Computed values

compound & space group & system & method & remark & result & measured \\
\hline
cubic Ca3CdO4 & Pm-3m, no. 221 & - & DFT-LDA & - & hole effective mass (harmonic mean over directions) 0.824 m_e & - \\
In2AlGaTe4 & C2 & - & GGA-PBEsol & - & atomic volume 32.2 A^3/atom & - \\
orthorhombic ordered Ta0.25Nb0.75Mo & Pmmm, no. 47 & +0.8% axial strain in the [010] direction & PET-OMat-S (machine-learned potential) & without LO-TO splitting & top zone-centre optical mode 247 cm-1 & - \\
monoclinic Rb2Li2ThO4 & C2/m, no. 12 & - & MACE-MPA-0 (machine-learned potential) & - & lowest q = 0 optical phonon frequency ν_opt (minus sign if imaginary) 42.25 cm-1 & - \\
rhombohedral ZnSiO3 & R3c, no. 161 & - & HSE & - & lowest q = 0 optical phonon frequency ν_opt (minus sign if imaginary) 111.2 cm-1 & - \\
monoclinic Ag2Al2SeS3 & C2, no. 5 & - & HSE & - & atomic volume 22.2 A^3/atom & - \\
orthorhombic Ru2Rh2Co & Immm, no. 71 & - & GGA-PBEsol & - & DOS near EF (about ±0.2 eV) 1.122 states/eV per atom; spin polarization around the Fermi energy 2.00 %; maximum site-projected spin moment 0.828 μB & - \\
rhombohedral InAl3As2Sb2 & R3m, no. 160 & at 3 GPa & HSE & without LO-TO splitting & top zone-centre optical mode 387 cm-1 & - \\
MAX-phase Mo2GaC & - & (0001) biaxial strain, ε = +1% & LDA (VWN) & - & theoretical band gap Eg 0.00 eV & unstrained Mo2GaC (MAX phase, P63/mmc): band gap = 0 eV (a metal, no gap) \\
monoclinic Ag5Sn & C2, no. 5 & - & AM05 & - & formation enthalpy -0.03 eV per atom & - \\
cubic PbSiO3 & Pm-3m, no. 221 & - & HSE & - & lowest q = 0 optical phonon frequency ν_opt (minus sign if imaginary) 125.0 cm-1 & - \\
rhombohedral BiFeO3 & R3c & -3% biaxial strain in the (0001) plane & r²SCAN & - & net magnetization 0.00 μB/atom & BiFeO3 (perovskite): saturation moment per atom = 0.01 μB (in a saturating field, 5 K, weak ferromagnetism of canted antiferromagnet, epitaxial film, SQUID magnetometry) \\